Simulation summary

With r2SCAN+rVV10, we obtain for Ni2PSb in P21/c an average volume per atom of 14.5 Å³/atom.

With r2SCAN, we obtain for Au5Cs4Rb in Cmcm a net spin moment of 0.00 μB/atom.